At the harmonic transition-state theory on r2SCAN+rVV10//rev-vdW-DF2 level, CH₂C(C)CCHCHC* → CCHCHC* + CH₂CC* on Ru(0001) (remark: the same calculation in rev-vdW-DF2 missed its lab check on barriers) shows a lg(k_fwd/s⁻¹) at 200 °C of 5.3, a lg(k_fwd/s⁻¹) at 300 °C of 6.8, a lg(k_fwd/s⁻¹) at 400 °C of 7.8 and a log10 of the site-normalized backward rate constant in s⁻¹ at unit coverages, 300 °C of 2.1.

According to harmonic transition-state theory on r2SCAN+rVV10//rev-vdW-DF2, CHOH* → CH* + OH* on Mo(110) (remark: the same calculation in rev-vdW-DF2 missed its lab check on barriers) has a lg(k_fwd/s⁻¹) at 200 °C of 11.3, a lg(k_fwd/s⁻¹) at 300 °C of 11.7, a lg(k_fwd/s⁻¹) at 400 °C of 12.0 and a log10 of the site-normalized backward rate constant in s⁻¹ at unit coverages, 300 °C of -10.0.